| Formula | Space group | Case | Theory | Remark | Formation energy [eV] |
|---|---|---|---|---|---|
| Mg3Ir2RhIn3 | P-62m | neutral B interstitial, 27-atom cell, from the pure elements | r²SCAN+SOC | doubtful: it includes the strain energy of another functional's geometry | -0.86 |
| NbW6Mo5 | Immm | neutral Mo vacancy (site 1 of 3), 24-atom cell, from the pure elements | PET-OMat-S (machine-learned potential) | - | 3.82 |
| Ca1 Mg2 S3 | Immm | neutral Cu_i, 30 atoms per supercell, pure elements as reference | SCAN+rVV10 | doubtful: it includes the strain energy of another functional's geometry | 3.40 |
| Ge5Si2C | Pm | neutral F interstitial, 32-atom cell, from the pure elements | hybrid DFT (HSE06) | doubtful: it includes the strain energy of another functional's geometry | -1.50 |
| MgPd4In3 | I4/mmm | neutral Pd-on-In antisite (8-fold site), 32-atom cell, from the pure elements | DFT (r2SCAN) | - | 0.79 |
| Mo1 Ru1 V1 W1 | F-43m | neutral Mo_W, 32 atoms per supercell, pure elements as reference | DFT-PBEsol | - | 0.06 |
| Bi1 O12 Sc6 | R-3 | neutral Bi_i, 38 atoms per supercell, pure elements as reference | DFT-PBEsol | - | 0.36 |
| Rh2Cu5 | P-1 | neutral H interstitial, 28-atom cell, Cu-rich | hybrid DFT (HSE06) | doubtful: it includes the strain energy of another functional's geometry | -0.14 |
| Pd2 Pt1 Zr1 | P4/mmm | neutral Pd_Zr, 32 atoms per supercell, pure elements as reference | r²SCAN+SOC | - | 2.88 |
| Au4 Ga3 In1 Sr2 | P-4m2 | neutral V_Au (site 1 of 3), 30 atoms per supercell, pure elements as reference | hybrid DFT (HSE06) | doubtful: it includes the strain energy of another functional's geometry | 1.13 |
| K3ZrTa2O9 | P-3m1 | neutral K vacancy (site 2 of 2), 45-atom cell, from the pure elements | hybrid DFT (HSE06) | doubtful: it includes the strain energy of another functional's geometry | 5.38 |
| Cd2ZnTe3 | Pm | neutral Zn vacancy (site 1 of 2), 24-atom cell, from the pure elements | DFT (r2SCAN) | - | 2.66 |
| Mg5 Mn1 S6 | C2/m | neutral V_Mg (site 2 of 3), 36 atoms per supercell, pure elements as reference | MACE-MPA-0 (machine-learned potential) | - | 2.68 |
| Sr4RuFe3O12 | P4/mmm | neutral Ru-on-Fe antisite (site 1 of 3), 40-atom cell, from the pure elements | hybrid DFT (HSE06) | doubtful: it includes the strain energy of another functional's geometry | -1.07 |
| Bi1 O6 Ru3 | R3 | neutral H_i, 30 atoms per supercell, pure elements as reference | hybrid DFT (HSE06) | doubtful: it includes the strain energy of another functional's geometry | 0.33 |
| In2Ga2Se3Te | Pm | neutral Se vacancy (site 2 of 6), 32-atom cell, from the pure elements | HSE06+D3(BJ) | doubtful: it includes the strain energy of another functional's geometry | 2.89 |